Within r2SCAN+SOC, Sr2PtCu3 (R-3m) is found to have a density of states within about 0.2 eV of the Fermi level of 0.482 states/eV per atom.